The etch step SF6(g) → 2 F (each on 2 Hf) + SF4 (on 1 O) (SF6 breaking its S-F bond) on unmodified (001) face of monoclinic-phase HfO<sub>2</sub> (1.06 nm² supercell) was studied in r2SCAN+rVV10 (remark: the surface is metastable, as it has a lower form), where its TS Bader partial charge on the reacting Hf atom equals 2.74 e, its TS Bader partial charge on the reacting O atom equals -1.02 e, its TS Bader partial charge on the reacting S atom equals 3.52 e and its TS Bader partial charge on the reacting F atom equals -0.72 e. The ligand transfer F* + TiCl4 → Cl* + TiFCl3, which hands Cl to the added Hf atom (originally bonded to 6 F) on HfF<sub>4</sub>(100) with a single extra HfF<sub>4</sub> formula unit (1.52 nm² supercell) was studied in r2SCAN+rVV10, where its TS Bader partial charge on the reacting Hf atom equals 2.82 e, its TS Bader partial charge on the reacting F atom equals -0.73 e, its TS Bader partial charge on the reacting Ti atom equals 2.16 e and its TS Bader partial charge on the reacting Cl atom equals -0.62 e. Within r2SCAN+rVV10, the reaction HfCp(NMe2)3 → Hf(C5H5)(NMe2)2* + NMe2* (HfCp(NMe2)3 = (cyclopentadienyl)tris(dimethylamido)hafnium) at a full inhibitor layer of methanesulfonic acid (bound by MeSO3H → CH3SO3* + ½ H2; 5.4 per nm²) on bare Cu(111) (1.48 nm² cell) (remark: a surface atom is drawn up, over an unknown barrier; an inhibitor lifts off the surface, over an unknown barrier; an unconfirmed saddle; includes a rearrangement of the surface; the inhibitors move aside, over an unknown barrier; the reference layer relaxed to a lower form) is found to have a partial charge of the reacting Hf atom at the transition state from Bader analysis of 2.40 e and a partial charge of the reacting N atom at the transition state from Bader analysis of -1.16 e. The reaction HfCl4 → HfCl3* + Cl* at a full inhibitor layer of diethyl disulfide (bound by Et2S2 → 2 C2H5S*; 2.5 per nm²) on bare Ru(0001) surface (surface cell area 1.57 nm²) was studied in r2SCAN+rVV10 (remark: the inhibitors move aside, over an unknown barrier), where its partial charge of the reacting Hf atom at the transition state from Bader analysis equals 2.17 e and its partial charge of the reacting Cl atom at the transition state from Bader analysis equals -0.60 e. The reaction O-[C4H12NSi]* + HfCl4 → O-HfCl3* + [C4H12NSi]Cl at a full inhibitor layer of bis(dimethylamino)dimethylsilane (bound by SiMe2(NMe2)2 + H* → SiC4H12N* + C2H7N; 1.4 per nm²), less one molecule per cell, on model native oxide of Cu: Cu<sub>2</sub>O(100), bridging OH coverage 5.6 per nm² (surface cell area 1.43 nm²) was studied in r2SCAN+rVV10, where its partial charge of the reacting Hf atom at the transition state from Bader analysis equals 2.51 e. The reaction O-H* + Hf(NMe2)4 → O-Hf(NMe2)3* + HNMe2 (Hf(NMe2)4 = tetrakis(dimethylamido)hafnium) at a full inhibitor layer of benzotriazole (bound by benzotriazole + OH* → C6H4N3* + H2O; 2.1 per nm²), less one molecule per cell, on a-SiO<sub>2</sub> with a surface OH coverage of 4.1 per nm² (surface cell area 1.45 nm²) was studied in r2SCAN+rVV10 (remark: one patch of a glass that a learned potential made; the reference layer relaxed to a lower form; the slab has a lower form), where its partial charge of the reacting Hf atom at the transition state from Bader analysis equals 2.48 e and its partial charge of the reacting N atom at the transition state from Bader analysis equals -1.26 e. Within r2SCAN+rVV10, the reaction O-Hf(NMe2)3* + H2O → O-Hf(NMe2)2(OH)* + HNMe2 (co-reactant's ligand exchange; following O-H* + Hf(NMe2)4 → O-Hf(NMe2)3* + HNMe2; the grafted Hf is bonded to one O and two OH of the surface) on hydroxylated h-La<sub>2</sub>O<sub>3</sub>(0001) with 10.0 OH/nm² (1.20 nm² supercell) (remark: the saddle covers only a later part of the step) is found to have a QTAIM (Bader) charge of the reacting Hf atom at the transition state of 2.60 e, a QTAIM (Bader) charge of the reacting N atom at the transition state of -1.09 e, a QTAIM (Bader) charge of the reacting O atom at the transition state of -1.27 e and a QTAIM (Bader) charge of the reacting H atom at the transition state of 0.39 e. Within r2SCAN+rVV10, the reaction HfCl4 → HfCl3* + Cl* at a full inhibitor layer of butylphosphonic acid (bound by BuPO3H2 → PC4H10O3* + H*; 3.8 per nm²), less one molecule per cell, on bare C54-TiSi2(001) (1.57 nm² cell) (remark: an unconfirmed saddle; other bonds change too; the slab has a lower form) is found to have a partial charge of the reacting Hf atom at the transition state from Bader analysis of 2.28 e and a partial charge of the reacting Cl atom at the transition state from Bader analysis of -0.67 e. Within r2SCAN+rVV10, the reaction Hf(NMe2)3* → Hf(NMe2)2* + NMe2* (further dissociation; following Hf(NMe2)4 → Hf(NMe2)3* + NMe2*; the grafted Hf is bonded to one N of the surface) on bare TiN(100) surface (1.16 nm² supercell) (remark: its electronic state is in doubt) is found to have a QTAIM (Bader) charge of the reacting Hf atom at the transition state of 1.69 e and a QTAIM (Bader) charge of the reacting N atom at the transition state of -1.21 e. Within r2SCAN+rVV10, the reaction O-Hf(NEtMe)3* + H2O → O-Hf(NEtMe)2(OH)* + HNEtMe (co-reactant's ligand exchange; following O-H* + Hf(NEtMe)4 → O-Hf(NEtMe)3* + HNEtMe; the grafted Hf is bonded to two O and one OH of the surface) on hydroxylated monoclinic ZrO2(001), with 7.5 bridging OH per nm² (1.07 nm² cell) is found to have a QTAIM (Bader) charge of the reacting Hf atom at the transition state of 2.61 e, a QTAIM (Bader) charge of the reacting N atom at the transition state of -1.24 e, a QTAIM (Bader) charge of the reacting O atom at the transition state of -1.23 e and a QTAIM (Bader) charge of the reacting H atom at the transition state of 0.60 e. The reaction N-H* + Hf(NMe2)4 → N-Hf(NMe2)3* + HNMe2 (Hf(NMe2)4 = tetrakis(dimethylamido)hafnium) at a full inhibitor layer of butanoic acid (bound by nPrCOOH + NH2* → C4H7O2* + NH3; 4.3 per nm²), less one molecule per cell, on amorphous Si<sub>3</sub>N<sub>4</sub> with 4.3 NH<sub>2</sub> and 4.3 NH per 100 Å² of surface (surface cell area 1.16 nm²) was studied in r2SCAN+rVV10 (remark: an unconfirmed saddle; one patch of a glass that a learned potential made; the slab has a lower form), where its partial charge of the reacting Hf atom at the transition state from Bader analysis equals 2.43 e. Within r2SCAN+rVV10, the reaction HfCl4 → HfCl3* + Cl* at a full inhibitor layer of ethanol (bound by EtOH → C2H5O* + ½ H2; 5.4 per nm²), less one molecule per cell, on bare Co(0001) surface (surface cell area 1.47 nm²) (remark: the inhibitors move aside, over an unknown barrier; the reference layer relaxed to a lower form) is found to have a partial charge of the reacting Hf atom at the transition state from Bader analysis of 2.30 e and a partial charge of the reacting Cl atom at the transition state from Bader analysis of -0.58 e. Within r2SCAN+rVV10, the reaction HfCp(OMe)3 → Hf(C5H5)(OMe)2* + OMe* (HfCp(OMe)3 = (cyclopentadienyl)trimethoxohafnium) on bare W(110) (1.13 nm² cell) is found to have a partial charge of the reacting Hf atom at the transition state from Bader analysis of 2.01 e and a partial charge of the reacting O atom at the transition state from Bader analysis of -1.18 e.